{"compound": "TaMoN", "space_group": "No. 129", "method": "GGA-PBEsol", "magnetic moment [μB/atom]": 0.00}
{"compound": "La4OsSi", "space_group": "P21/m", "method": "r²SCAN", "magnetic moment [μB/atom]": 0.00}
{"compound": "A15 Nb3Os", "space_group": "Pm-3n", "method": "r²SCAN", "magnetic moment [μB/atom]": 0.00}
{"compound": "YScV2O8", "space_group": "No. 119", "method": "r2SCAN+U", "magnetic moment [μB/atom]": 0.00}
{"compound": "LiSn4Se5", "space_group": "No. 87", "method": "r²SCAN", "magnetic moment [μB/atom]": 0.00}
{"compound": "La2Te", "space_group": "No. 62", "method": "r2SCAN+rVV10", "remark": "the magnetic order is undecided", "magnetic moment [μB/atom]": 0.00}
{"compound": "La6FeSn2", "space_group": "No. 225", "method": "r²SCAN", "magnetic moment [μB/atom]": 0.00}
{"compound": "Ca(N3)2", "space_group": "Fddd", "method": "r²SCAN", "magnetic moment [μB/atom]": 0.00}